DFT results

formula, space group, system, theory, remark, result
HfZrO4 (HZO), Pc, "Al-for-Zr substitution neighboring a W-for-Hf substitution (Al_Zr–W_Hf), polar orthorhombic phase, Hf and Zr in alternate (001) planes, charge -3, spin 1, about C1 symmetry", DD-PBE0 on HSE06 geometries, -, integrated spin density summed over all Al sites 0.01 electrons; integrated spin density summed over all Hf sites 0.05 electrons; integrated spin density summed over all O sites 0.42 electrons; integrated spin density summed over all W sites 1.57 electrons; integrated spin density summed over all Zr sites -0.04 electrons
"MFM capacitor at V = 0 (film: Pca21 ZrO2 (001), both electrodes: Mo (110))", -, "8 cation planes thick, bcc Mo strained to fit the film, abrupt single-domain model, polarization counted from cubic fluorite, with 1/2 O removed for each outermost cation at its top interface, polarized away from the top interface", RPBE on r2SCAN+rVV10 geometries, not checked against measurements, top-contact Schottky barrier for electrons minus that of the stoichiometric contact -0.06 eV
amorphous In-Zn-O with In:Zn = 1:3, -, "O atom (bonded to 1 In and 3 Zn; 3.33 Å from the defect) at an O vacancy (charge 0; the missing O was bonded to 4 Zn; nearest metals Zn at 1.2 Å, Zn at 1.5 Å, Zn at 2.6 Å, Zn at 3.0 Å and Zn at 3.0 Å)", r2SCAN meta-GGA, such values missed their lab check; a learned potential made the glass; it may ionize in a larger cell; includes a lasting rearrangement of the glass, NQCC C_Q for ¹⁷O 2.20 MHz; quadrupolar asymmetry parameter ηQ 0.22
reaction Al(CH3CH(CH2)CH3)2(iPr-amd)* → Al(CH3CH(CH2)CH3)2* + iPr-amd* on Al-terminated NiAl(100), -, "iPr-amd: N,N'-diisopropylacetamidinate", harmonic transition-state theory on rev-vdW-DF2, this method missed its lab check on barriers, log10 of the rate constant of the forward reaction in s⁻¹ at 200 °C 11.5; log10 of the rate constant of the forward reaction in s⁻¹ at 300 °C 11.9; log10 of the rate constant of the forward reaction in s⁻¹ at 400 °C 12.1; log10 of the backward rate constant in site⁻¹ s⁻¹ at 300 °C and unit coverages 0.7; log10 of the reaction probability per gas-surface collision at 300 °C 0.0